Calculated properties

## ordered PbCd₀.₅Hg₁.₅SeTe₂ [Cm]
DFT (PBEsol) results
formation energy: -0.23 eV per atom

## Rh3IrO8 [C2/m], Al substituting for Rh (site 1 of 2), 1 in 6
RPBE results
remark: doubtful: it includes the strain energy of another functional's geometry
substitution energy: -4.73 eV

## PbSnI₄ [P2/m]
PBEsol+D3 results
calculated smallest direct gap: 1.780 eV

## C54 titanium digermanide
optB88-vdW results
remark: doubtful: it includes the strain energy of another functional's geometry
formation energy: -0.32 eV per atom

## K₃PtO₂ (100) surface [P4₂/mnm], 9.4 Å thick film
DFT (PBE) results
density of states within about 0.2 eV of the Fermi level: 1.464 states/eV per atom

## ordered Ta₀.₂₅Nb₀.₇₅ (110) surface [Fm3̄m], 9.3 Å thick film
DFT (PBEsol) results
work function: 4.68 eV

## B6AsP2Sb3 [P31m]
SevenNet-l3i5 (machine-learned potential) results
shear modulus (Hill average): 75.12 GPa
Young's modulus (Hill average): 191.1 GPa
highest zone-centre vibration of the computed cell: 785.4 cm⁻¹
energy of mixing from B2PSb and B2AsSb in the P3m1 structure: -7.417 meV/atom
Poisson's ratio (Hill average): 0.272
Vickers hardness (empirical estimate): 11.34 GPa

## ordered Sn₀.₂₅Si₀.₂₅Ge₀.₅ [Pm], Al(Si) defect (site 1 of 3), 1 of 6 replaced
DFT (PBE) results
substitution energy: -0.05 eV

## ordered Cd₀.₂Zn₀.₈Se [Cm], Vac(Se)× defect (site 3 of 5), 30-site supercell, all Δμ = 0 relative to the elemental phases
DFT (PBEsol) results
formation energy: 3.57 eV

## K₆Cl₅Br [C2/m], S(Cl) defect (site 1 of 3), S doping level: 10%
DFT (PBEsol) results
lattice constant a: 23.37 Å
lattice constant b: 4.445 Å
lattice constant c: 7.702 Å
mean distance from the doped site to its 6 nearest neighbours: 3.179 Å
change in volume per atom: 0.734 %

## MnCo (112̄0) surface [P6̄m2], 7.3 Å thick film
MEAM (force field) results
surface energy: 1.78 J/m²

## FePtNi (112̄0) surface [P3m1], 4.0 Å thick film
DFT (PBEsol) results
work function: 4.83 eV